Computed values

Calculations on NaHg2O2 (P-1) with DFT-r2SCAN yield a shear modulus of 15 GPa and a Young's modulus of 39 GPa.

Measurements on V2O3 (α-Al2O3 type (trigonal), R-3c) find a shear modulus of 80.18 GPa (single crystal, 273 K, Hill average, ultrasonic pulse). With r²SCAN+U, we obtain for monoclinic vanadium sesquioxide a shear modulus of 98 GPa and a Young's modulus of 255 GPa.

Calculations on barium lead selenide (Ba3PbSe4) (Pm-3m) with r²SCAN+rVV10 yield a shear modulus of 23 GPa and a Young's modulus of 59 GPa.

With DFT-r2SCAN, we obtain for HfIrBe4 intermetallic (F-43m) a shear modulus of 91.5 GPa and a Young's modulus of 235 GPa.

Calculations on copper beryllium oxide (Cu2BeO4) (Pnma) with DFT-r2SCAN yield a shear modulus of 105 GPa and a Young's modulus of 267 GPa.

With DFT-r2SCAN, we obtain for 3R-zirconium dichloride a shear modulus of 18 GPa and a Young's modulus of 45 GPa.

With DFT-r2SCAN, we obtain for niobium vanadium carbide (NbV2C) (Cmcm) a shear modulus of 154 GPa and a Young's modulus of 384 GPa.

With r²SCAN+rVV10, we obtain for PbSn6GeS8 (Pm) a shear modulus of 21 GPa and a Young's modulus of 51 GPa.

Calculations on SnPo (Fm-3m) with r²SCAN+rVV10 yield a shear modulus of 29 GPa and a Young's modulus of 73 GPa.

Calculations on titanium iron beryllium silicide (Ti3Fe3BeSi2) (P-62m) with DFT-r2SCAN yield a shear modulus of 97 GPa and a Young's modulus of 235 GPa.

With DFT-r2SCAN, we obtain for CaAl2SiC3 (Pnma) a shear modulus of 116 GPa and a Young's modulus of 275 GPa.

Calculations on aluminum vanadium oxide (AlV2O4) (P4122) with r²SCAN+U yield a shear modulus of 75 GPa and a Young's modulus of 200 GPa.

Calculations on FeCo2Pd2 intermetallic (I4/mmm) with DFT-r2SCAN yield a shear modulus of 82 GPa and a Young's modulus of 215 GPa.

Calculations on Th2RuAl3 intermetallic (P63/mmc) with DFT-r2SCAN yield a shear modulus of 47 GPa and a Young's modulus of 123 GPa.

With DFT-r2SCAN, we obtain for CoZn intermetallic (P-6m2) a shear modulus of 61 GPa and a Young's modulus of 161 GPa.

With DFT-r2SCAN, we obtain for bismuth vanadate (Cc) a shear modulus of 26 GPa and a Young's modulus of 68 GPa.

Calculations on Li4Mn2(CO3)3(O2)3 (R3c) with r²SCAN+U yield a shear modulus of 39 GPa and a Young's modulus of 98 GPa.

Calculations on Sr2CrMn2As2O2 (I4/mmm) with DFT-r2SCAN yield a shear modulus of 53 GPa and a Young's modulus of 127 GPa.

With r²SCAN+rVV10, we obtain for NaInGeAs (R-3m) a shear modulus of 29 GPa and a Young's modulus of 70 GPa.

With DFT-r2SCAN, we obtain for HfFe3Co4 (Im-3m) a shear modulus of 102 GPa and a Young's modulus of 258 GPa.

Calculations on ordered Sr0.5Ca0.5NiO2 (I4/mmm) (spin polarisation off) with DFT-r2SCAN yield a shear modulus of 83.4 GPa and a Young's modulus of 209 GPa.

With DFT-r2SCAN, we obtain for Fr2Te (Fm-3m) a shear modulus of 4 GPa and a Young's modulus of 10 GPa.

Calculations on phosphorus pentasulfide (R3) with r²SCAN+rVV10 yield a shear modulus of 4 GPa and a Young's modulus of 10 GPa.

With DFT-r2SCAN, we obtain for CuZr2N3 (Immm) a shear modulus of 87 GPa and a Young's modulus of 225 GPa.